Calculated properties

binding of the HO2⁻ anion to [Sc(HO2)(H2O)5]²⁺ yielding [Sc(HO2)2(H2O)4]⁺ + H2O in water, ligand, in any protonation state: peroxide by ωB97M-V/SMD//B3LYP-D4 with no outer waters (remark: this method missed its lab check; the method's mean absolute error on like measurements is 8.1 log units) => log10 of the binding constant at 25 °C 14.9, standard Gibbs energy of reaction at 25 °C -85.0 kJ/mol
aqueous-phase conversion of [Al(H2O)6]³⁺ to [AlCl(H2O)5]²⁺ by coordination of Cl⁻ and loss of H2O by ωB97M-V/SMD//B3LYP-D4 with 12 explicit outer waters (remark: this method missed its lab check; the method's mean absolute error on like measurements is 1.8 log units) => log10 of the binding constant at 25 °C -4.2, standard Gibbs energy of reaction at 25 °C 24.0 kJ/mol
the aqueous equilibrium [Cu(H2O)6]²⁺ + C6H4O2²⁻ ⇌ [Cu(C6H4O2)(H2O)2] + 4 H2O, ligand, in any protonation state: catecholate by ωB97M-V/SMD//B3LYP-D4 with 12 explicit outer waters (remark: this method missed its lab check; the method's mean absolute error on like measurements is 1.8 log units; a ligand is largely a radical, so the oxidation state is only formal) => log10 of the binding constant at 25 °C 13.3, standard Gibbs energy of reaction at 25 °C -75.7 kJ/mol
aqueous equilibrium [LaCl(H2O)7]²⁺ + Cl⁻ ⇌ [LaCl2(H2O)7]⁺ by r2SCAN-D4/SMD//B3LYP-D4 with 12 explicit outer waters (remark: the same calculation in ωB97M-V/SMD missed its lab check; the method's mean absolute error on like measurements is 1.9 log units; a species may have a lower form; a species often fell apart among outer waters) => log10 of the binding constant at 25 °C -3.9
aqueous-phase conversion of [Mn(H2O)6]³⁺ to [MnCl(H2O)5]²⁺ by coordination of Cl⁻ and loss of H2O by PBE0-D3(BJ)/SMD//B3LYP-D4 with 12 explicit outer waters (remark: the same calculation in ωB97M-V/SMD missed its lab check; the method's mean absolute error on like measurements is 2.2 log units) => log10 of the binding constant at 25 °C 0.9
aqueous ligand exchange [In(H2O)6]³⁺ + C4H4O5²⁻ → [In(C4H4O5)(H2O)3]⁺ + 3 H2O, ligand, in any protonation state: L-malate by ωB97M-V/SMD//B3LYP-D4 with no outer waters (remark: this method missed its lab check; the method's mean absolute error on like measurements is 8.1 log units) => log10 of the binding constant at 25 °C 19.6, standard Gibbs energy of reaction at 25 °C -111.8 kJ/mol
[Zn(H2O)6]^2+ + NH3 <=> [Zn(NH3)(H2O)5]^2+ + H2O (aqueous) by ωB97M-V/C-PCM//B3LYP-D4 with no outer waters (remark: the same calculation in ωB97M-V/SMD missed its lab check) => log10 of the binding constant at 25 °C 5.3
aqueous equilibrium [HfF6]²⁻ + F⁻ ⇌ [HfF7]³⁻ by PBE0-D3(BJ)/SMD//B3LYP-D4 with no outer waters (remark: the same calculation in ωB97M-V/SMD missed its lab check; the method's mean absolute error on like measurements is 8.8 log units) => log10 of the binding constant at 25 °C -4.2
[Zn(H2O)6]²⁺ + C2H6O2 = [Zn(C2H6O2)(H2O)4]²⁺ + 2 H2O (aqueous), ligand, in any protonation state: ethylene glycol by DLPNO-CCSD(T)/CBS//B3LYP-D4 plus ωB97M-V/SMD solvation with no outer waters (remark: the same calculation in ωB97M-V/SMD missed its lab check; the method's mean absolute error on like measurements is 9.5 log units) => log10 of the binding constant at 25 °C 1.0
solution-phase equilibrium NO2⁻ + [Co(H2O)6]²⁺ ⇌ [Co(NO2)(H2O)4]⁺ + 2 H2O (solvent: water), ligand, in any protonation state: nitrite by r2SCAN-D4/SMD//B3LYP-D4 with 12 explicit outer waters (remark: the same calculation in ωB97M-V/SMD missed its lab check; the method's mean absolute error on like measurements is 1.9 log units) => log10 of the binding constant at 25 °C 2.9
reaction [Fe(H2O)6]³⁺ + C4H4O4²⁻ ⇌ [Fe(C4H5O4)(OH)(H2O)4]⁺ + H2O in aqueous solution, ligand, in any protonation state: succinate by r2SCAN-D4/SMD//B3LYP-D4 with 12 explicit outer waters (remark: the same calculation in ωB97M-V/SMD missed its lab check; the method's mean absolute error on like measurements is 1.9 log units) => log10 of the binding constant at 25 °C 6.0
H2O/F⁻ ligand exchange in water ([CrF5(H2O)]²⁻ → [CrF6]³⁻) by ωB97M-V/C-PCM//B3LYP-D4 with no outer waters (remark: the same calculation in ωB97M-V/SMD missed its lab check) => log10 of the binding constant at 25 °C 5.8
the aqueous equilibrium [Fe(H2O)6]³⁺ + C2H3N ⇌ [Fe(C2H3N)(H2O)5]³⁺ + H2O, ligand, in any protonation state: acetonitrile by PBE0-D3(BJ)/SMD//B3LYP-D4 with no outer waters (remark: the same calculation in ωB97M-V/SMD missed its lab check; the method's mean absolute error on like measurements is 8.8 log units) => log10 of the binding constant at 25 °C -0.8
aqueous equilibrium [TaF6]⁻ + F⁻ ⇌ [TaF7]²⁻ by r2SCAN-D4/SMD//B3LYP-D4 with 12 explicit outer waters (remark: the same calculation in ωB97M-V/SMD missed its lab check; the method's mean absolute error on like measurements is 1.9 log units) => log10 of the binding constant at 25 °C 2.4
Ag(H2O)5+ + C3H3N2- = Ag(C3H4N2)(OH) + 4 H2O (in aqueous solution), ligand, in any protonation state: imidazole by ωB97M-V/SMD//B3LYP-D4 with no outer waters (remark: this method missed its lab check; the method's mean absolute error on like measurements is 8.1 log units; a structure keeps a stray imaginary mode) => log10 of the binding constant at 25 °C 13.9, standard Gibbs energy of reaction at 25 °C -79.2 kJ/mol
the aqueous equilibrium [Ru(H2O)6]³⁺ + I⁻ ⇌ [RuI(H2O)5]²⁺ + H2O by ωB97M-V/SMD//B3LYP-D4 with no outer waters (remark: this method missed its lab check; the method's mean absolute error on like measurements is 8.1 log units) => log10 of the binding constant at 25 °C 9.3, standard Gibbs energy of reaction at 25 °C -52.9 kJ/mol